| Formula | Space group | Case | Functional | Result |
|---|---|---|---|---|
| PdPtSi2 | P4mm | +1% uniaxial strain along [100], other dimensions held | r²SCAN | mean distance to the nearest neighbour 2.434 Å; shortest distance from Si to its first shell of neighbours 2.429 Å; longest distance from Si to its first shell of neighbours 2.556 Å |
| BaCo2Si2 | I4/mmm | - | r²SCAN | density of states within about 0.2 eV of the Fermi level 0.308 states/eV per atom |
| Pb4CdS5 | I4 | - | HSE06 | calculated band gap 1.50 eV |
| WMo2TaSe8 | P3m1 | - | rVV10 | density of states within about 0.4 eV of the Fermi level 0.231 states/eV per atom; shear modulus (Hill average) 29.06 GPa; Young's modulus (Hill average) 72.98 GPa; elastic constant C11 158.7 GPa; elastic constant C12 44.00 GPa; elastic constant C13 13.44 GPa |